Relaxed structures from a DFT study of interstitial C at the coincidence interface of C54 TiSi2(001) with N-terminated TiN(111)

They can include metastable forms and reference structures, such as a clean host or a free molecule. Learned potentials proposed many of the starting structures, and made any amorphous part.

A slab (N76Si80Ti97), relaxed in r2SCAN with the first 59 atoms held:
253
Lattice="11.873 4.1324 0 2.3153 12.3972 0 0 0 33.91" pbc="T T F"
Ti 6.746 12.921 12.448
Ti 1.578 0.713 12.522
Ti 6.043 2.951 12.542
Ti 7.681 5.336 12.515
Ti 4.798 5.538 12.549
Ti 12.162 7.48 12.549
Ti 9.275 7.725 12.517
Ti 6.421 7.929 12.505
Ti 3.5 8.15 12.505
Ti 7.993 10.312 12.549
Ti 5.175 10.5 12.481
Ti 3.167 3.127 12.57
Ti 10.599 5.1 12.567
Ti 1.856 5.755 12.616
Ti 10.864 10.109 12.579
Ti 2.295 10.737 12.608
Ti 12.488 12.507 12.615
Ti 9.603 12.75 12.583
Ti 11.27 15.127 12.567
N 4.554 2.164 13.589
N 1.678 2.338 13.645
N 10.671 6.753 13.614
N 7.794 7.007 13.595
N 2.052 7.411 13.627
N 6.182 4.607 13.705
N 6.521 9.55 13.667
N 10.901 11.841 13.749
N 5.36 12.186 13.702
N 9.073 4.479 13.825
N 9.327 9.389 13.814
N 3.772 9.729 13.78
N 8.017 12.063 13.768
N 2.46 12.357 13.805
N 9.78 14.42 13.758
N 12.162 9.112 13.855
N 12.675 14.261 13.866
N 3.288 4.793 14.218
N 4.884 7.175 14.187
Si 6.691 12.444 15.05
Si 4.202 8.616 15.145
Ti 4.228 11.303 15.128
Ti 9.151 11.1 15.164
Ti 4.386 2.995 15.349
Si 9.044 5.598 15.298
Si 4.327 5.831 15.348
Ti 6.818 7.095 15.321
Ti 11.35 15.359 15.311
Si 1.913 1.937 15.376
Si 6.701 4.378 15.406
Ti 11.506 7.205 15.37
Si 9.211 8.439 15.38
Si 6.61 9.917 15.395
Si 11.436 12.152 15.444
Si 13.279 13.705 15.445
Si 9.079 14.273 15.39
Si 11.72 4.642 15.452
Ti 1.909 7.104 15.523
Si 11.635 9.757 15.483
Si 2.072 4.324 15.581
N 0.057 0.026 6.519
N 4.558 2.206 6.512
N 1.672 2.425 6.52
N 9.057 4.37 6.523
N 6.173 4.591 6.523
N 3.288 4.813 6.53
N 10.67 6.77 6.522
N 7.788 6.981 6.512
N 4.901 7.196 6.518
N 2.019 7.417 6.542
N 12.283 9.168 6.538
N 9.409 9.379 6.518
N 6.522 9.592 6.504
N 3.632 9.807 6.517
N 11.026 11.769 6.539
N 8.145 11.99 6.509
N 5.254 12.208 6.5
N 12.634 14.158 6.536
N 9.763 14.379 6.526
Ti 3.053 1.476 7.331
Ti 12.047 5.822 7.35
Ti 9.166 6.039 7.343
Ti 6.284 6.261 7.342
Ti 7.902 8.651 7.332
Ti 5.017 8.867 7.333
Ti 9.516 11.044 7.348
Ti 6.636 11.263 7.318
Ti 3.754 11.476 7.332
Ti 8.251 13.658 7.337
Ti 7.55 3.651 7.351
Ti 4.666 3.869 7.351
Ti 1.787 4.086 7.361
Ti 3.4 6.478 7.363
Ti 10.783 8.431 7.354
Ti 2.137 9.083 7.37
Ti 12.395 10.827 7.383
Ti 11.133 13.433 7.368
Ti 12.748 15.825 7.355
N 1.56 0.751 8.874
N 6.064 2.924 8.876
N 3.172 3.152 8.881
N 10.56 5.099 8.886
N 7.686 5.311 8.88
N 4.786 5.532 8.894
N 1.904 5.752 8.906
N 12.167 7.501 8.886
N 9.288 7.712 8.881
N 6.401 7.917 8.867
N 3.519 8.138 8.885
N 10.9 10.106 8.91
N 8.029 10.32 8.868
N 5.136 10.54 8.857
N 2.256 10.748 8.889
N 12.513 12.495 8.912
N 9.646 12.714 8.892
N 6.759 12.938 8.865
N 11.265 15.103 8.9
Ti 4.561 2.233 10.019
Ti 1.671 2.424 10.043
Ti 9.066 4.371 10.035
Ti 10.677 6.762 10.038
Ti 7.778 6.968 10.024
Ti 4.897 7.191 10.023
Ti 9.405 9.376 10.03
Ti 6.518 9.589 10.017
Ti 3.638 9.8 10.036
Ti 8.145 11.988 10.008
Ti 5.249 12.2 9.986
Ti 9.763 14.391 10.037
Ti 6.174 4.596 10.07
Ti 3.294 4.815 10.069
Ti 2.022 7.401 10.095
Ti 12.288 9.165 10.065
Ti 11.026 11.773 10.091
Ti 2.378 12.409 10.06
Ti 12.65 14.153 10.068
N 6.644 11.252 11.228
N 3.058 1.486 11.259
N 7.57 3.651 11.299
N 4.665 3.881 11.309
N 1.793 4.09 11.32
N 12.067 5.813 11.29
N 9.186 6.041 11.294
N 6.273 6.252 11.291
N 3.397 6.466 11.327
N 10.784 8.451 11.298
N 7.893 8.651 11.267
N 5.026 8.847 11.256
N 2.135 9.08 11.327
N 9.499 11.059 11.322
N 3.772 11.46 11.295
N 11.13 13.45 11.332
N 8.259 13.67 11.264
N 12.772 15.82 11.328
N 12.388 10.828 11.353
Ti 3.101 9.144 17.359
Ti 7.898 9.169 17.45
Si 3.081 11.871 17.443
Si 7.86 11.902 17.433
Ti 5.546 13.333 17.421
Ti 10.286 5.045 17.453
Ti 5.528 5.073 17.508
Si 3.232 6.405 17.525
Si 5.506 7.812 17.476
Si 10.282 10.533 17.528
Si 5.531 10.674 17.478
Ti 10.243 13.297 17.459
Si 12.649 14.778 17.502
Si 0.863 2.346 17.604
Si 5.586 2.338 17.598
Si 3.189 3.638 17.59
Si 7.852 3.646 17.556
Si 7.989 6.457 17.555
Si 10.259 7.747 17.569
Ti 12.717 9.172 17.657
Si 12.58 11.839 17.684
Si 3.202 10.556 19.526
Ti 0.828 0.856 19.63
Si 10.192 3.677 19.623
Si 3.192 7.774 19.581
Si 7.893 7.782 19.639
Ti 5.546 9.19 19.593
Si 7.912 10.597 19.632
Ti 12.608 13.356 19.639
Si 3.219 2.274 19.744
Si 0.833 3.583 19.735
Si 5.461 3.636 19.719
Ti 3.192 5.05 19.657
Ti 7.889 5.059 19.708
Si 10.346 6.423 19.652
Si 5.542 6.508 19.674
Ti 10.302 9.173 19.662
Si 5.48 11.914 19.67
Si 10.234 11.897 19.656
Ti 7.866 13.292 19.674
Si 10.228 14.724 19.685
Si 12.75 10.587 19.767
Si 2.135 8.648 21.562
Si 11.423 5.496 21.706
Si 11.575 8.601 21.706
Si 4.315 9.96 21.662
Ti 13.788 15.341 21.674
Si 9.123 4.399 21.828
Si 2.026 5.476 21.839
Si 6.644 5.85 21.819
Ti 9.132 7.127 21.795
Si 6.816 8.542 21.759
Si 9.097 9.855 21.784
Si 4.276 12.503 21.831
Si 9.083 12.586 21.807
Si 6.572 13.741 21.839
Si 11.405 14.03 21.822
Ti 6.682 3.022 21.92
Si 4.343 4.568 21.896
Ti 6.708 11.164 21.933
Ti 11.525 11.262 21.864
Ti 1.956 2.861 21.984
Ti 4.316 7.2 21.966
Si 1.897 7.258 23.436
Si 11.367 7.016 23.492
Si 4.175 2.893 23.606
Si 5.264 9.473 23.832
Si 2.139 9.827 23.762
Si 6.822 4.718 23.861
Si 9.32 8.598 23.901
Si 11.887 9.723 23.932
Ti 9.592 11.187 23.942
Si 9.335 13.777 23.853
Si 9.052 5.729 23.98
Si 11.706 12.832 24.006
Ti 11.43 15.429 24.013
Si 13.987 16.359 24.017
Ti 6.89 7.362 24.055
Ti 5.45 12.79 24.156
Ti 2.83 5.054 24.279
Si 7.451 10.068 24.597
Si 1.774 2.72 24.657
Ti 3.505 8.039 25.209
Ti 5.958 3.04 25.426
Si 5.1 5.764 25.402
Si 3.802 10.631 25.442
Si 7.772 12.888 25.549
Ti 11.369 8.088 25.811
Si 1.082 0.618 25.876
Si 8.838 7.489 25.918
Ti 10.368 4.978 26.018
Ti 7.565 5.404 26.133
Ti 10.358 13.067 26.084
Ti 13.077 14.419 26.056
Si 10.976 10.524 26.283
Si 12.895 11.964 26.281
Si 8.51 3.133 26.626
Si 8.607 10.932 26.593
Si 10.086 6.829 27.678
